(111) facet of MgO, hydroxylated to 13.1 bridging OH per nm², Cl atom (in Cl3Ti; bonded to Ti; accepting an H bond from O; Cl-Ti 2.46 Å) of the adsorbed product of the step O-H* + TiCl4 → O-TiCl3* + HCl, surface concentration Γ = 1.09 nm⁻²; r2SCAN+rVV10 (remark: the product may have lower forms); hydrogen-bond length from H to its acceptor (accepted from O) 2.26 Å; height above the adsorbate-free surface's top heavy atom 2.6 Å